Q: What does r2SCAN+U give for barium iron tantalate (Ba2FeTaO6) [P4/mmm, tetragonal]?
A: The density is 7.49 g/cm³ and the energy above competing phases is 23 meV/atom.

Task: estimate the SCAN result for Sc2Al2S2F7 [I4/mmm].
Answer: density 3.12 g/cm³ and states at Fermi level 0.16 per eV per atom

Q: What does r2SCAN+rVV10 give for Li6Rh4Pt8Ge3Si3 [P4/mmm, tetragonal]?
A: The density is 12.42 g/cm³, the energy above competing phases is 18 meV/atom, the cohesive energy is 5.23 eV/atom and the states at Fermi level is 0.22 per eV per atom.

Task: estimate the r2SCAN meta-GGA result for La2Cr2Co12Si3 [R-3m].
Answer: density 7.86 g/cm³, energy above competing phases 171 meV/atom, cohesive energy 4.60 eV/atom and states at Fermi level 1.15 per eV per atom

Task: estimate the r2SCAN meta-GGA result for Sc5Ge2N4 [P4mm, tetragonal] (without spin polarization).
Answer: density 4.58 g/cm³, cohesive energy 5.78 eV/atom and states at Fermi level 0.309 per eV per atom

Task: estimate the r2SCAN meta-GGA result for LiMg3Pt2Ga2 [P3m1, trigonal].
Answer: density 7.36 g/cm³, energy above competing phases 13 meV/atom, cohesive energy 3.67 eV/atom and states at Fermi level 0.44 per eV per atom

Task: estimate the r2SCAN meta-GGA result for Zr3Fe5Al [P63/mcm].
Answer: density 7.07 g/cm³, energy above competing phases 5 meV/atom, cohesive energy 5.16 eV/atom and states at Fermi level 0.43 per eV per atom

Task: estimate the r2SCAN meta-GGA result for La17GdO24Cl6 [P1].
Answer: density 5.38 g/cm³, energy above competing phases 51 meV/atom and cohesive energy 6.63 eV/atom

Experiment gives BiRhSe (P213) a density of 10.47 g/cm³ (pyrite type, 298 K, ordered, X-ray density).
Q: What does r2SCAN+rVV10 give for BiRhSe [P213]?
A: The density is 10.32 g/cm³, the energy above competing phases is -110 meV/atom and the cohesive energy is 4.19 eV/atom.

Q: What does r2SCAN+U give for Lu7MgW4O24 [P1, triclinic]?
A: The density is 9.24 g/cm³ and the energy above competing phases is 38 meV/atom.

Q: What does r2SCAN meta-GGA give for MgTa2B6 [P6/mmm]?
A: The density is 8.97 g/cm³, the energy above competing phases is 88 meV/atom, the cohesive energy is 6.66 eV/atom and the states at Fermi level is 0.25 per eV per atom.

Task: estimate the r2SCAN meta-GGA result for Na7ZnAlSi3O12 [P1, triclinic].
Answer: density 2.91 g/cm³, energy above competing phases 49 meV/atom and cohesive energy 5.01 eV/atom

Task: estimate the r2SCAN+rVV10 result for MgIn4Sn2Te5I4 [P3m1].
Answer: density 5.38 g/cm³ and cohesive energy 2.92 eV/atom

Q: What does HSE06 hybrid DFT give for Pd2PBr [P-4m2, tetragonal]?
A: The density is 6.67 g/cm³ and the energy above competing phases is 163 meV/atom.

As measured, In (I4/mmm) has a cohesive energy of 238.1 kJ/mol (enthalpy of atomisation at 298 K). As measured, In (face-centred tetragonal, I4/mmm) has a density of 7.3 g/cm³ (293 K).
Q: What does r2SCAN+rVV10 give for indium (In) [P4132, cubic]?
A: The density is 7.23 g/cm³, the energy above competing phases is 28 meV/atom, the cohesive energy is 2.62 eV/atom and the states at Fermi level is 0.38 per eV per atom.

Task: estimate the DFT-LDA result for TiPt5Si [P4/mmm, tetragonal].
Answer: density 16.94 g/cm³, energy above competing phases -28 meV/atom and states at Fermi level 0.19 per eV per atom

Q: What does r2SCAN+rVV10 give for CuMgZn8S9Cl [Pmc21, orthorhombic]?
A: The density is 3.94 g/cm³ and the cohesive energy is 3.41 eV/atom.

Task: estimate the r2SCAN meta-GGA result for CoPt2 [P63/mmc].
Answer: density 17.50 g/cm³, energy above competing phases 58 meV/atom, cohesive energy 5.46 eV/atom and states at Fermi level 0.80 per eV per atom

Task: estimate the r2SCAN meta-GGA result for MnIrGa [P63/mmc, hexagonal].
Answer: density 12.06 g/cm³, energy above competing phases 20 meV/atom, cohesive energy 4.83 eV/atom and states at Fermi level 0.35 per eV per atom

Task: estimate the r2SCAN meta-GGA result for La10Ru7Rh3Si10 [P-4m2, tetragonal].
Answer: density 6.91 g/cm³, energy above competing phases 4 meV/atom, cohesive energy 5.78 eV/atom and states at Fermi level 0.54 per eV per atom

Task: estimate the r2SCAN meta-GGA result for Sr5Pt2Ag2Sb4Cl2 [R-3m, rhombohedral].
Answer: density 6.33 g/cm³, energy above competing phases 33 meV/atom, cohesive energy 3.92 eV/atom and states at Fermi level 0.39 per eV per atom

Q: What does DFT (PBEsol) give for TaNbC [P3m1, trigonal]?
A: The density is 11.54 g/cm³, the energy above competing phases is 6 meV/atom and the states at Fermi level is 0.25 per eV per atom.

Q: What does r2SCAN meta-GGA give for KSiAsTe [Pca21, orthorhombic]?
A: The density is 3.57 g/cm³, the energy above competing phases is 88 meV/atom and the cohesive energy is 3.20 eV/atom.

Task: estimate the r2SCAN meta-GGA result for TiV2W4Hg [P4/nmm, tetragonal].
Answer: density 14.26 g/cm³, energy above competing phases 42 meV/atom, cohesive energy 5.86 eV/atom and states at Fermi level 0.54 per eV per atom